Calculated properties

compound	symmetry	theory	result
Cu2ZnInSe4	I-42m	r²SCAN	L* value 50; CIELAB a* -7; b* value -7; C* (CIELAB color) 10
Ti₃NbSn₂N₂	P3m1	r²SCAN	imaginary part of the interband dielectric function at 3 eV 12; imaginary part of the interband dielectric function at 5 eV 9.8
La₆RuGe₂	P-62m	r²SCAN	Bader volume averaged over La sites 26.2 Å³; Bader volume averaged over Ru sites 31.7 Å³; Bader volume averaged over Ge sites 33.9 Å³
KAsClF₃	P-1	r²SCAN shifted to the HSE06 gap	photon energy hν at the 1 per micron onset of direct absorption 5.89 eV; calculated offset of the absorption onset above the band gap 0.12 eV; photon energy hν at the 10 per micron onset of direct absorption 5.89 eV; direct optical absorption coefficient α at λ = 589 nm 0.00 per μm; η_max of an ideal 0.5 μm thick solar cell (direct transitions only) 0.0 %
KCuCoSe₃	P2₁/m	r²SCAN	Bader volume averaged over K sites 21.4 Å³; Bader volume averaged over Cu sites 12.7 Å³; Bader volume averaged over Co sites 10.5 Å³; Bader volume averaged over Se sites 28.4 Å³
Na₃Ba₂B₆O₁₂F	P6₃/m	r²SCAN	sodium electric field gradient (Vzz) 1.02 ×10²¹ V/m²; EFG asymmetry parameter η at the Na site 0.37; Na NQCC (absolute value) 2.56 MHz; highest ν_NQR(Na) 1.31 MHz; barium electric field gradient (Vzz) -8.34 ×10²¹ V/m²; EFG asymmetry parameter η at the Ba site 0.00
KFe(HSO₄)(SO₄)·2H₂O	P1	r²SCAN+U shifted to the HSE06 gap	static refractive index n(0) 1.57; electronic part of the relative permittivity (εel) 2.46; refractive index at 589 nm 1.58; optical birefringence (λ → ∞) 0.025; Δn at 589 nm 0.026; Abbe value 72
TlHgAsS₃	Cmce	r²SCAN+rVV10	Pugh's ductility index (B/G) 2.44; speed of sound (longitudinal) 2.63 km/s; shear sound velocity 1.36 km/s; average sound velocity 1.52 km/s; Debye temperature TD 154 K; theoretical minimum κL 0.35 W/m·K